Calculated properties

At the DFT (LDA) level, indium monosulfide (InS) [P-6m2, hexagonal] (+1.5% isotropic strain within the (0001) plane) shows a theoretical band gap of 0.32 eV. Experiment gives unstrained InS (orthorhombic, Pnnm) a band gap of 1.9 eV.